{"formula": "pristine ruthenium (0001) substrate", "case": "C atom (bonded to 3 H and Hf, and to 2 Ru of the surface) of intact adsorbed HfCp2Me2, coverage 0.99 per nm²", "xc": "r2SCAN+rVV10", "remark": "partly dissociated, with a bond stretched by over 18%", "shortest bond length C-H [Å]": 1.11, "longest bond length C-H [Å]": 1.15, "bond length C-Hf [Å]": 2.57, "shortest bond length C-Ru (to the surface) [Å]": 2.17, "longest bond length C-Ru (to the surface) [Å]": 2.45, "height above the adsorbate-free surface's top heavy atom [Å]": 1.9}